DFT results

crystal  case  method  remark  result
amorphous mixed oxide of indium, gallium and zinc in the atomic proportions 4:2:3  Zn atom (bonded to 4 O at 1.87 to 2.35 Å), defect-free, quenched sample 6  r²SCAN with semicore states  such values missed their lab check; a learned potential made the glass; the sign means little, as η is near 1  zinc-67 quadrupolar coupling C_Q -35.2 MHz
gaseous VCl3(OEt)  name: trichloro(ethoxo)vanadium  ωB97M-V without VV10//ωB97X-D3(BJ)  not checked against measurements  static isotropic electronic polarizability α_iso 16.6 Å^3
organosilicate glass (SiCOH) with CH3/Si = 1/3 (Si30C10O55H30 model)  reaction Si-CH3 + HCl → Si-Cl + CH4 of one molecule with one Si-CH3 bond, at one 1.83 Å bond picked as typical, with the attacked Si bonded to 3 O and 1 C, and the leaving C to 3 H and 1 Si at angles of 110°, 110° and 112° to the bond  transition-state theory on r²SCAN+rVV10  not checked against measurements; the glass is a bond-switching model; no tunnelling or back reaction  log10 prefactor (s⁻¹, incl. ZPE term, 25 °C) 13.2; log10 of the rate constant in s⁻¹ from the pre-reaction complex at 400 °C -0.8; reaction rate per bond at 400 °C in equilibrium with a gas reservoir at 1 bar (log10 of the value in s⁻¹) -7.8; log10 prefactor (s⁻¹, incl. ZPE term, 400 °C) 12.9; log10 of the rate constant in s⁻¹ from the pre-reaction complex at 900 °C 4.9; reaction rate per bond at 900 °C in equilibrium with a gas reservoir at 1 bar (log10 of the value in s⁻¹) -2.1
gaseous RhF2(OH)  name: difluoro(hydroxo)rhodium  r²SCAN-D4//ωB97X-D3(BJ)  not checked against measurements  IE_v 10.44 eV; vertical electron affinity 2.16 eV; adiabatic electron affinity (EA_a) 2.66 eV; vertical photodetachment energy of the anion 3.15 eV
bare monoclinic ZrO2(-111)  Si atom (bonded to 2 N and 2 C) of intact adsorbed SiMe2(NMe2)2, coverage 0.75 per nm²  PBEsol ΔSCF on r²SCAN+rVV10 geometries  not checked against measurements  XPS chemical shift of Si 2p3/2 relative to silicon bonded to 2 N and 2 C in gaseous BDMADMS 0.80 eV
amorphous mixed oxide of indium, gallium and zinc in the atomic proportions 2:1:2  H atom (neighbours Zn at 1.70 Å (which has 3 O), In at 1.81 Å (5 O), In at 2.44 Å (5 O); nearest O at 2.39 and 2.44 Å) at interstitial H (charge -1; as H on metal; nearest metals Zn at 1.7 Å, In at 1.8 Å, In at 2.4 Å, In at 3.1 Å and Zn at 3.6 Å)  DFT (r2SCAN)  such values missed their lab check, which had only other elements; a learned potential made the glass; usually not the lowest form at this charge  C_Q(²H) 0.061 MHz; quadrupolar asymmetry 0.50
gas-phase dissociative ionization e⁻ + AlMe(nPr) → AlMe + nPr⁺ (rearranged) + 2 e⁻  -  B2GP-PLYP-D3(BJ)//ωB97X-D3(BJ)  not checked against measurements  thermodynamic energy threshold E_thr at 0 K 8.83 eV
amorphous InGaZnO4 of low density (5.24 g/cm³)  O atom (bonded to 2 In and 2 Zn; 3.84 Å from the defect) at interstitial H (charge +1; as a hydroxyl; nearest metals In at 2.6 Å, In at 2.6 Å, In at 2.9 Å, Ga at 3.1 Å and In at 3.1 Å)  DFT (r2SCAN)  not checked against measurements; a learned potential made the glass; without the cell's charged background, about 0.2 eV higher per unit of positive charge; with the core hole its sign may differ  O 1s BE shift (initial state only) vs. mean O BE of the defect-free film -0.25 eV; initial-state oxygen 1s core-electron binding energy minus that of the same atom without the defect -0.01 eV
reactant complex (RC) of the silylation InF3(g) + Si2H6(g) → In(SiH3)F2(g) + SiH3F(g)  singlet  ωB97M-V//ωB97X-D3(BJ)  not checked against measurements  enthalpy change from the free reactants at 298 K -39.5 kJ/mol
free-standing (210) slab of antipolar orthorhombic (Pbca) Hf0.5Zr0.5O2 with 7 cation layers  indexed on a 10.0 × 5.2 × 5.1 Å cell, Hf and Zr in alternate planes, bare  r²SCAN+rVV10  not checked against measurements  distance between cation planes 1 and 2, counting from the side with the higher vacuum potential 1.827 Å; distance between cation planes 2 and 3, counting from the side with the higher vacuum potential 1.674 Å; distance between cation planes 3 and 4, counting from the side with the higher vacuum potential 2.040 Å; distance between cation planes 4 and 5, counting from the side with the higher vacuum potential 1.516 Å; distance between cation planes 5 and 6, counting from the side with the higher vacuum potential 2.213 Å; distance between cation planes 6 and 7, counting from the side with the higher vacuum potential 1.292 Å
interstitial O2 molecule in amorphous In-Ga-Zn oxide (In:Ga:Zn = 1:3:6)  at a site beside a void where it rests at charge 0 as a triplet O2 molecule, with O bonded to no metal, and O bonded to no metal, Fermi level at the conduction band minimum, against O2 gas  HSE06 (relaxed in HSE06)  a learned potential made the glass; not checked against measurements, and a related check on crystals missed; without dispersion; one site in one model  defect formation energy E^f[X^q] for q = 0 0.99 eV
gaseous Bi(NiPr2)3  -  PBE0-D3(BJ)  -  dipole moment μ 1.29 D; ε_HOMO -5.31 eV; computed frontier orbital energy gap 4.97 eV; ZPE 1532.3 kJ/mol; S°(298 K) 790 J/(mol K); harmonic ν̃ of the most intense IR band 3043 cm-1